Computed values

When 90° Shockley partial dislocation with an Cl interstitial in cubic germanium (No. 227) (Burgers vector 1/6⟨112⟩, line along ⟨110⟩, glide plane (111), core structure: glide set, with the single-period reconstruction, one defect per 16.1 Å of line) is calculated with r²SCAN, the shortest bond length of Cl at the dislocation core in the -1 charge state is 2.21 Å, the Löwdin atomic charge of Cl at the dislocation core (defect charge state -1) is -0.23 e, the distance r from the core center, most stable site, charge state -1 is 3.1 Å and the excess Voronoi volume of its most stable site in the clean dislocation core, for charge state -1 is 1.7 %.